## an O vacancy with 2 N in place of 2 O beside it near the interface of amorphous Al2O3 on β-Ga2O3(-201), 1.1 Å into the amorphous Al2O3 from interface 1
r²SCAN results
remark: one site in one model; a metastable level in HSE06; involves a charge at which two N have bonded as N2 or its anion; the defect moves or rebonds away from this site; includes a wider rearrangement of the stack; the same calculation in HSE06 missed its lab check
transition level above valence band of β-Ga2O3 (+2/+1): 2.16 eV

## an O vacancy near the interface of amorphous SiO2 on β-Ga2O3(-201), 3.1 Å into the amorphous SiO2 from interface 2, at a site bonded to 2 Si
TASK results
remark: one site in one model; one charge is only metastable; includes a wider rearrangement of the stack; its rebonding leaves an atom further out short of a bond; not converged with the cell's size; the same calculation in HSE06 missed its lab check
transition level above valence band of β-Ga2O3 (+2/+1): 4.29 eV